DFT results

GGA-PBE gives rhombohedral YRh$_{3}$ in R$\bar{3}$m, rhombohedral a D$_{calc}$ of 9.46 g/cm^3, a signed distance to the hull of all other phases (positive above) of 6 meV/atom, an E$_{coh}$ of 5.90 eV/atom and a DOS(E$_{F}$) of 1.02 per eV per atom.